DFT results

Compound  Symmetry  System  Theory  Remark  Formation energy [eV/atom]
rhombohedral F6MnPt  R-3  -  DFT-PBEsol  not the ground state  -1.8
rhombohedral CHf3N6Ti4  R3m  -  DFT (LDA)  doubtful: it includes the strain energy of another functional's geometry  -2.0
stannite Cu2GeSe4Zn  -  -  DFT-PBEsol  -  -0.3
monoclinic Au2PdZn6  C2/m  -  PET-MAD-S 1.6 (machine-learned potential)  -  -0.3
monoclinic Al3Ga3Ti4Zn2  Cm  -  PET-OMAD-S (machine-learned potential)  -  -0.4
monoclinic Ag2Ga2STe3  C2  -  WC  doubtful: it includes the strain energy of another functional's geometry  -0.3
monoclinic Cd4MgSe2Te3  Cm  -  PBEsol+D3(BJ)  doubtful: it includes the strain energy of another functional's geometry  -0.4
monoclinic GeSn  P2_1  -  r2SCAN+D3(BJ)-ATM  -  0.1
monoclinic C4CaCdN4S4  C2  -  PBEsol+D3(BJ)  -  -0.2
rhombohedral Ca3Cu7MgZn  R-3m  -  DFT-PBEsol  -  -0.1
orthorhombic MoO4Zr  Cmmm  -  DFT (r2SCAN)  -  -2.8
monoclinic Pt2S4Te2V  C2/m  two-dimensional (2D) nanosheet, layer number N = 1  MACE-MPA-0 (machine-learned potential)  doubtful: it includes the strain energy of another functional's geometry  -0.4
orthorhombic GdTe3  Cmcm  two-dimensional (2D) nanosheet, layer number N = 1  r2SCAN+D3(BJ)  doubtful: it includes the strain energy of another functional's geometry  -1.0
triclinic SSe10TeZr6  P1  -  MACE-MPA-0 (machine-learned potential)  doubtful: it includes the strain energy of another functional's geometry  -1.3
GeNiZr half-Heusler  -  -  MACE-MPA-0 (machine-learned potential)  -  -0.7
tetragonal CIn5N4  I4/m  -  DFT (LDA)  doubtful: it includes the strain energy of another functional's geometry  0.3